Simulation summary

- MoxMn1−xO2 (x = 0.5) (P4_2/mnm, tetragonal), chemically disordered alloy: r2SCAN+U average sphere-integrated spin moment magnitude per Mn atom 3.43 Bohr magnetons, average sphere-integrated spin moment magnitude per Mo atom 0.65 Bohr magnetons, average sphere-integrated spin moment magnitude per O atom 0.05 Bohr magnetons
- Si0.933Nb0.067C (F-43m), random alloy: r²SCAN average sphere-integrated spin moment magnitude per Nb atom 0.34 Bohr magnetons